Relaxed structures from a DFT study of F on N's site at the perfect basal screw dislocation in GaN (P63mc)

They can include metastable forms and reference structures, such as a clean host or a free molecule. Learned potentials proposed many of the starting structures, and made any amorphous part.

The defect in the perfect supercell (FGa288N287), relaxed in r2SCAN:
576
Lattice="16.5425 -15.5511 0 16.5425 15.5511 0 0 0 12.7345" pbc="T T T"
N 20.22 -10.995 0.002
N 23.894 -8.415 0
Ga 9.188 -7.777 0
Ga 20.217 -7.775 -0.001
N 9.186 -5.823 0.003
N 14.702 -5.82 0
N 20.219 -5.822 -0.001
Ga 7.348 -5.184 0.006
Ga 12.864 -5.184 0.001
Ga 18.38 -5.184 -0.001
N 7.342 -3.231 0.011
N 12.864 -3.231 0.003
N 18.381 -3.231 0
Ga 3.645 -2.561 0.016
Ga 9.182 -2.593 0.007
Ga 14.702 -2.595 0.001
N 3.566 -0.605 0.027
N 9.179 -0.64 0.007
N 14.702 -0.641 0.002
Ga 7.338 -0.001 0.009
Ga 12.863 -0.004 0.003
Ga 18.381 -0.006 0
Ga 1.617 0.057 0.042
N 12.864 1.949 0.003
N 18.38 1.947 0.001
N 7.348 1.952 0.006
Ga 3.67 2.599 0.001
Ga 9.186 2.589 0.005
Ga 14.702 2.585 0.002
Ga 20.219 2.583 -0.001
N 9.188 4.543 0.002
N 14.701 4.538 0.002
N 20.218 4.536 0
Ga 7.35 5.182 0.002
Ga 12.862 5.176 0.002
Ga 18.38 5.172 0.001
Ga 23.894 5.18 -0.001
N 12.862 7.129 0
N 18.381 7.127 0.002
N 23.893 7.134 0.002
Ga 9.189 7.773 0
Ga 20.225 7.755 0.004
N 20.228 9.706 0.007
Ga 32.328 0.057 1.419
N 15.59 -13.521 1.574
Ga 17.438 -12.949 1.576
N 11.946 -11.002 1.586
N 17.462 -10.993 1.596
Ga 15.618 -10.367 1.587
Ga 21.138 -10.362 1.592
N 10.106 -8.414 1.592
N 15.621 -8.411 1.589
N 21.138 -8.41 1.593
Ga 11.944 -7.773 1.591
Ga 17.459 -7.775 1.589
Ga 22.976 -7.775 1.592
N 6.429 -5.824 1.597
N 11.944 -5.82 1.593
N 17.461 -5.821 1.591
N 22.977 -5.822 1.59
Ga 10.106 -5.184 1.595
Ga 15.622 -5.184 1.591
Ga 21.139 -5.184 1.59
Ga 26.654 -5.184 1.589
N 4.575 -3.228 1.603
N 10.104 -3.231 1.597
N 15.622 -3.231 1.593
N 21.139 -3.232 1.59
N 26.657 -3.232 1.586
Ga 6.42 -2.592 1.601
Ga 11.943 -2.594 1.595
Ga 17.461 -2.595 1.591
Ga 22.978 -2.594 1.589
Ga 28.496 -2.589 1.582
N 6.414 -0.638 1.598
N 11.943 -0.641 1.595
N 17.46 -0.642 1.592
N 22.977 -0.642 1.588
N 28.491 -0.638 1.577
Ga 4.566 -0.001 1.595
Ga 10.104 -0.003 1.596
Ga 15.622 -0.005 1.593
Ga 21.139 -0.005 1.59
Ga 26.656 0 1.585
N 15.622 1.948 1.593
N 21.138 1.948 1.591
N 4.59 1.955 1.595
N 10.105 1.95 1.596
N 26.651 1.953 1.585
Ga 6.43 2.59 1.597
Ga 11.944 2.586 1.595
Ga 17.46 2.584 1.593
Ga 22.977 2.585 1.589
Ga 28.49 2.594 1.581
N 6.432 4.544 1.596
N 11.944 4.539 1.593
N 17.46 4.538 1.594
N 22.978 4.537 1.591
Ga 10.107 5.181 1.594
Ga 15.621 5.173 1.593
Ga 21.14 5.168 1.592
Ga 26.65 5.183 1.588
N 10.108 7.134 1.592
N 15.621 7.128 1.593
N 21.142 7.119 1.593
Ga 11.946 7.772 1.592
Ga 17.46 7.756 1.595
Ga 22.976 7.771 1.594
N 11.95 9.726 1.591
N 17.465 9.722 1.601
Ga 15.601 10.32 1.59
Ga 21.133 10.364 1.599
N 15.623 12.294 1.581
Ga 17.494 12.601 1.631
F 1.674 -1.195 1.921
N 31.324 -0.617 3.09
Ga 29.46 0.002 3.139
N 18.386 -13.602 3.177
Ga 14.696 -12.945 3.169
N 14.699 -10.989 3.185
N 20.219 -11 3.187
Ga 12.862 -10.362 3.179
Ga 18.38 -10.358 3.182
N 12.863 -8.409 3.182
N 18.381 -8.408 3.184
N 23.895 -8.414 3.184
Ga 9.189 -7.778 3.185
Ga 14.702 -7.775 3.181
Ga 20.219 -7.772 3.184
N 9.188 -5.824 3.187
N 14.702 -5.821 3.183
N 20.219 -5.82 3.183
N 25.735 -5.823 3.181
Ga 7.35 -5.187 3.189
Ga 12.864 -5.184 3.185
Ga 18.38 -5.184 3.182
Ga 23.897 -5.184 3.181
N 7.346 -3.233 3.19
N 12.863 -3.231 3.186
N 18.381 -3.231 3.183
N 23.899 -3.232 3.18
N 29.429 -3.225 3.17
Ga 3.683 -2.606 3.214
Ga 9.186 -2.594 3.188
Ga 14.702 -2.594 3.185
Ga 20.219 -2.595 3.182
Ga 25.738 -2.593 3.177
N 9.186 -0.641 3.187
N 14.701 -0.641 3.185
N 20.218 -0.642 3.182
N 25.736 -0.641 3.175
Ga 7.348 -0.003 3.188
Ga 12.863 -0.005 3.186
Ga 18.38 -0.006 3.184
Ga 23.898 -0.004 3.179
N 12.863 1.948 3.186
N 18.38 1.947 3.184
N 23.896 1.949 3.18
N 7.349 1.951 3.19
N 29.409 1.955 3.173
Ga 3.694 2.606 3.186
Ga 9.188 2.589 3.188
Ga 14.701 2.584 3.185
Ga 20.219 2.583 3.183
Ga 25.734 2.589 3.177
N 9.189 4.543 3.186
N 14.701 4.537 3.184
N 20.219 4.537 3.186
N 25.732 4.543 3.18
Ga 7.352 5.184 3.185
Ga 12.862 5.176 3.185
Ga 18.38 5.171 3.186
Ga 23.895 5.178 3.183
N 12.863 7.129 3.184
N 18.382 7.127 3.19
N 23.894 7.133 3.186
Ga 20.232 7.744 3.19
Ga 9.191 7.775 3.183
Ga 14.7 7.758 3.188
N 14.701 9.711 3.189
N 20.245 9.691 3.196
Ga 18.405 10.267 3.235
Ga 12.868 10.371 3.181
Ga 14.724 12.987 3.166
N 3.766 -0.638 3.263
N 18.413 12.196 3.259
Ga 1.989 0.052 3.384
N 28.516 -0.636 4.74
Ga 32.175 0.003 4.722
N 15.626 -13.595 4.759
Ga 17.453 -12.947 4.778
N 11.946 -11.007 4.77
N 17.462 -11.002 4.773
Ga 15.62 -10.36 4.771
Ga 21.139 -10.364 4.78
N 10.108 -8.416 4.776
N 15.624 -8.408 4.774
N 21.138 -8.412 4.776
Ga 11.945 -7.775 4.775
Ga 17.461 -7.771 4.774
Ga 22.977 -7.775 4.776
N 6.44 -5.83 4.785
N 11.945 -5.822 4.777
N 17.461 -5.819 4.775
N 22.977 -5.823 4.773
Ga 10.107 -5.186 4.779
Ga 15.621 -5.184 4.775
Ga 21.139 -5.184 4.774
Ga 26.655 -5.183 4.771
N 4.607 -3.244 4.799
N 10.105 -3.232 4.781
N 15.621 -3.231 4.777
N 21.139 -3.231 4.774
N 26.662 -3.23 4.766
Ga 6.442 -2.598 4.792
Ga 11.944 -2.594 4.778
Ga 17.46 -2.595 4.775
Ga 22.978 -2.594 4.771
Ga 28.502 -2.588 4.76
N 0.934 -0.663 4.791
N 6.473 -0.646 4.803
N 11.944 -0.641 4.779
N 17.459 -0.642 4.775
N 22.977 -0.642 4.77
Ga 4.66 0.008 4.834
Ga 10.107 -0.003 4.781
Ga 15.621 -0.005 4.777
Ga 21.139 -0.005 4.773
Ga 26.67 -0.003 4.758
N 15.621 1.948 4.777
N 21.138 1.947 4.774
N 4.602 1.96 4.788
N 10.106 1.95 4.78
N 26.654 1.95 4.768
Ga 6.441 2.598 4.785
Ga 11.944 2.587 4.779
Ga 17.46 2.583 4.777
Ga 22.977 2.585 4.772
Ga 28.491 2.589 4.763
N 6.435 4.548 4.779
N 11.945 4.54 4.778
N 17.46 4.536 4.778
N 22.978 4.538 4.775
Ga 10.108 5.182 4.777
Ga 15.618 5.168 4.778
Ga 21.14 5.169 4.78
Ga 26.651 5.181 4.772
N 10.109 7.135 4.775
N 15.616 7.118 4.779
N 21.143 7.121 4.786
Ga 17.455 7.741 4.792
Ga 11.946 7.773 4.774
Ga 22.979 7.767 4.78
N 11.95 9.728 4.771
N 17.45 9.686 4.807
Ga 15.622 10.356 4.776
Ga 21.147 10.354 4.79
N 15.628 12.313 4.762
Ga 17.469 12.923 4.793
N 25.741 -0.64 6.35
N 31.259 -0.639 6.326
Ga 29.417 -0.002 6.342
N 18.382 -13.602 6.361
Ga 14.704 -12.96 6.353
N 14.704 -11.006 6.36
N 20.218 -11.003 6.37
Ga 12.865 -10.368 6.361
Ga 18.38 -10.363 6.366
N 12.865 -8.414 6.365
N 18.38 -8.411 6.365
N 23.895 -8.414 6.368
Ga 9.191 -7.779 6.369
Ga 14.703 -7.774 6.365
Ga 20.219 -7.774 6.367
N 9.192 -5.825 6.372
N 14.702 -5.821 6.367
N 20.219 -5.822 6.366
N 25.735 -5.823 6.363
Ga 7.355 -5.189 6.377
Ga 12.864 -5.184 6.369
Ga 18.38 -5.183 6.366
Ga 23.897 -5.184 6.365
N 7.356 -3.236 6.384
N 12.863 -3.231 6.371
N 18.381 -3.231 6.367
N 23.899 -3.232 6.362
N 29.413 -3.232 6.356
Ga 3.682 -2.599 6.385
Ga 9.193 -2.595 6.377
Ga 14.702 -2.594 6.369
Ga 20.219 -2.594 6.365
Ga 25.739 -2.593 6.358
N 3.686 -0.642 6.391
N 9.202 -0.642 6.381
N 14.701 -0.642 6.369
N 20.218 -0.642 6.364
Ga 1.847 -0.005 6.399
Ga 7.372 0 6.393
Ga 12.862 -0.005 6.372
Ga 18.38 -0.006 6.367
Ga 23.901 -0.004 6.359
N 12.863 1.948 6.371
N 18.379 1.947 6.368
N 23.896 1.949 6.364
N 7.354 1.953 6.378
N 29.41 1.952 6.355
Ga 3.678 2.596 6.376
Ga 9.192 2.591 6.374
Ga 14.701 2.583 6.37
Ga 20.219 2.582 6.367
Ga 25.734 2.588 6.359
N 9.19 4.544 6.37
N 14.7 4.536 6.37
N 20.219 4.534 6.37
N 25.732 4.542 6.363
Ga 7.353 5.185 6.372
Ga 12.863 5.178 6.369
Ga 18.381 5.167 6.372
Ga 23.895 5.178 6.367
N 12.864 7.132 6.367
N 18.383 7.118 6.378
N 23.896 7.131 6.372
Ga 9.191 7.775 6.367
Ga 14.701 7.768 6.369
Ga 20.22 7.762 6.374
N 14.702 9.722 6.366
N 20.22 9.716 6.377
Ga 12.866 10.366 6.364
Ga 18.382 10.351 6.382
N 18.386 12.307 6.386
Ga 14.708 12.959 6.354
N 15.622 -13.599 7.944
Ga 28.491 -2.593 7.947
N 28.49 -0.64 7.933
Ga 26.653 -0.002 7.945
Ga 32.161 -0.002 7.931
Ga 28.489 2.591 7.946
N 15.622 12.314 7.95
Ga 17.458 -12.958 7.954
N 11.946 -11.007 7.952
N 17.46 -11.005 7.954
Ga 15.621 -10.366 7.952
Ga 21.137 -10.366 7.963
N 10.108 -8.416 7.96
N 15.622 -8.412 7.956
N 21.138 -8.413 7.959
Ga 11.946 -7.776 7.957
Ga 17.46 -7.773 7.957
Ga 22.976 -7.775 7.959
N 6.433 -5.827 7.967
N 11.946 -5.823 7.961
N 17.46 -5.82 7.958
N 22.977 -5.823 7.957
Ga 10.108 -5.186 7.965
Ga 15.622 -5.183 7.958
Ga 21.139 -5.184 7.957
Ga 26.652 -5.185 7.955
N 4.595 -3.236 7.978
N 10.107 -3.232 7.97
N 15.622 -3.23 7.96
N 21.14 -3.232 7.956
N 26.654 -3.233 7.952
Ga 6.433 -2.595 7.973
Ga 11.945 -2.594 7.965
Ga 17.461 -2.595 7.959
Ga 22.979 -2.594 7.954
N 0.914 -0.646 7.959
N 6.434 -0.641 7.974
N 11.946 -0.641 7.966
N 17.46 -0.642 7.959
N 22.978 -0.642 7.95
Ga 4.598 -0.001 7.987
Ga 10.11 -0.002 7.974
Ga 15.621 -0.006 7.961
Ga 21.139 -0.006 7.955
N 15.621 1.946 7.961
N 21.138 1.947 7.958
N 4.593 1.953 7.967
N 10.108 1.951 7.967
N 26.651 1.951 7.951
Ga 6.432 2.592 7.968
Ga 11.945 2.588 7.963
Ga 17.459 2.582 7.96
Ga 22.976 2.586 7.955
N 6.432 4.545 7.962
N 11.945 4.541 7.961
N 17.458 4.534 7.962
N 22.975 4.54 7.958
Ga 10.108 5.181 7.962
Ga 15.621 5.174 7.96
Ga 21.138 5.176 7.961
Ga 26.651 5.181 7.955
N 10.108 7.135 7.959
N 15.621 7.128 7.96
N 21.138 7.129 7.965
Ga 11.945 7.772 7.958
Ga 17.46 7.763 7.964
Ga 22.976 7.77 7.963
N 11.947 9.725 7.955
N 17.458 9.716 7.968
Ga 15.621 10.36 7.957
Ga 21.138 10.361 7.97
Ga 17.459 12.952 7.969
N 18.375 -13.596 9.545
Ga 14.698 -12.958 9.536
N 14.701 -11.003 9.541
Ga 12.863 -10.366 9.544
Ga 18.379 -10.361 9.546
N 12.864 -8.412 9.549
N 18.38 -8.409 9.547
Ga 14.702 -7.772 9.547
Ga 20.219 -7.773 9.55
N 14.702 -5.819 9.55
N 20.219 -5.821 9.549
N 25.733 -5.825 9.547
Ga 18.38 -5.184 9.55
Ga 23.895 -5.185 9.549
N 23.896 -3.233 9.547
N 29.406 -3.235 9.542
Ga 20.22 -2.595 9.549
Ga 25.735 -2.594 9.544
N 20.22 -0.642 9.548
N 25.729 -0.641 9.536
N 31.231 -0.643 9.51
Ga 23.893 -0.003 9.543
Ga 29.398 -0.001 9.531
N 23.893 1.949 9.546
N 29.403 1.953 9.538
Ga 20.219 2.583 9.55
Ga 25.73 2.59 9.542
N 25.731 4.543 9.546
Ga 23.894 5.18 9.55
Ga 14.701 7.767 9.55
N 14.701 9.72 9.548
Ga 12.864 10.364 9.547
Ga 14.699 12.956 9.539
N 20.216 -11.003 9.552
N 23.894 -8.415 9.551
Ga 9.188 -7.777 9.551
N 9.187 -5.823 9.555
Ga 7.35 -5.185 9.559
Ga 12.864 -5.184 9.552
N 7.345 -3.231 9.567
N 12.864 -3.231 9.556
N 18.381 -3.231 9.55
Ga 3.67 -2.593 9.566
Ga 9.184 -2.593 9.561
Ga 14.703 -2.595 9.553
N 3.667 -0.64 9.565
N 9.18 -0.64 9.563
N 14.703 -0.642 9.554
Ga 1.832 0 9.552
Ga 7.337 -0.002 9.573
Ga 12.865 -0.004 9.557
Ga 18.381 -0.006 9.551
N 12.864 1.949 9.555
N 18.38 1.947 9.552
N 7.348 1.951 9.56
Ga 3.67 2.595 9.557
Ga 9.186 2.589 9.557
Ga 14.702 2.584 9.553
N 9.188 4.543 9.553
N 14.701 4.537 9.552
N 20.218 4.536 9.551
Ga 7.35 5.183 9.555
Ga 12.864 5.178 9.552
Ga 18.381 5.171 9.551
N 12.863 7.131 9.55
N 18.382 7.123 9.552
N 23.893 7.134 9.554
Ga 9.189 7.774 9.55
Ga 20.219 7.768 9.556
N 20.217 9.722 9.562
Ga 18.379 10.358 9.554
N 18.377 12.309 9.559
N 15.614 -13.595 11.126
Ga 17.447 -12.939 11.127
N 11.943 -11.003 11.134
N 17.454 -10.989 11.134
Ga 15.617 -10.354 11.132
Ga 21.136 -10.364 11.144
N 10.106 -8.414 11.143
N 15.621 -8.403 11.137
N 21.137 -8.411 11.142
Ga 11.944 -7.774 11.14
Ga 17.461 -7.773 11.14
Ga 22.975 -7.775 11.143
N 6.429 -5.824 11.149
N 11.944 -5.821 11.143
N 17.461 -5.82 11.142
N 22.977 -5.823 11.141
Ga 10.106 -5.184 11.147
Ga 15.622 -5.185 11.143
Ga 21.138 -5.185 11.142
Ga 26.651 -5.186 11.139
N 15.623 -3.232 11.144
N 21.139 -3.232 11.141
N 26.652 -3.234 11.137
Ga 11.943 -2.594 11.147
Ga 17.461 -2.595 11.143
Ga 22.978 -2.594 11.139
Ga 28.49 -2.591 11.135
N 0.887 -0.654 11.101
N 11.942 -0.641 11.147
N 17.461 -0.642 11.143
N 22.977 -0.642 11.137
N 28.472 -0.64 11.118
Ga 15.623 -0.005 11.145
Ga 21.139 -0.005 11.14
Ga 26.643 -0.001 11.129
Ga 32.137 -0.004 11.106
N 15.622 1.948 11.145
N 21.138 1.948 11.142
N 4.588 1.957 11.148
N 10.106 1.951 11.148
N 26.645 1.953 11.133
Ga 6.426 2.59 11.149
Ga 11.944 2.587 11.146
Ga 17.461 2.583 11.143
Ga 22.976 2.586 11.139
Ga 28.482 2.594 11.129
N 6.431 4.544 11.145
N 11.944 4.54 11.144
N 17.46 4.537 11.144
N 22.976 4.54 11.142
Ga 10.106 5.18 11.145
Ga 15.62 5.171 11.143
Ga 21.138 5.173 11.142
Ga 26.648 5.184 11.138
N 10.107 7.134 11.143
N 15.619 7.123 11.141
N 21.139 7.126 11.144
Ga 11.945 7.771 11.142
Ga 17.457 7.753 11.139
Ga 22.974 7.773 11.145
N 11.946 9.724 11.139
N 17.453 9.703 11.136
Ga 15.618 10.358 11.138
N 15.616 12.308 11.133
Ga 17.447 12.953 11.142
N 4.579 -3.225 11.166
N 10.104 -3.231 11.151
Ga 6.418 -2.588 11.157
N 6.4 -0.635 11.163
Ga 4.544 0.003 11.182
Ga 10.103 -0.003 11.151
Ga 21.136 10.37 11.153
N 18.376 -13.539 12.718
Ga 14.687 -12.936 12.712
N 14.697 -10.984 12.719
Ga 12.859 -10.36 12.727
Ga 18.378 -10.367 12.733
N 12.861 -8.407 12.732
N 18.379 -8.411 12.732
Ga 14.701 -7.774 12.732
N 25.734 -5.825 12.732
Ga 23.896 -5.184 12.733
N 23.897 -3.232 12.731
N 29.413 -3.236 12.727
Ga 20.22 -2.595 12.733
Ga 25.736 -2.593 12.729
N 20.219 -0.642 12.733
N 25.733 -0.64 12.727
N 31.198 -0.64 12.675
Ga 23.896 -0.004 12.73
Ga 29.392 0.006 12.712
N 23.894 1.949 12.731
N 29.396 1.961 12.718
Ga 25.732 2.59 12.728
N 25.731 4.544 12.731
Ga 14.699 7.758 12.731
N 14.698 9.711 12.727
Ga 18.393 10.308 12.711
Ga 12.862 10.365 12.729
N 18.377 12.265 12.717
Ga 14.703 12.975 12.717
